Computed values

Compound  Space group  System  Theory  Remark  Result
Ba2LaTaO6  P21/c  Zr on La's site, in the growth that favours it most  r²SCAN with HSE06 band edges  further charges may be stable  defect formation energy at the valence band maximum (q = +1) -3.63 eV
double perovskite Ba2CaTeO6  -  europium incorporated on the calcium sublattice (Eu_Ca), under the most favorable growth conditions for the defect  r²SCAN with HSE06 band edges  further charges may be stable  defect formation energy at the valence band maximum (q = +1) -3.13 eV; defect formation energy at the valence band maximum (q = 0) 0.21 eV; defect formation energy at the valence band maximum (q = -1) 5.25 eV; defect formation energy at the valence band maximum (q = -2) 9.63 eV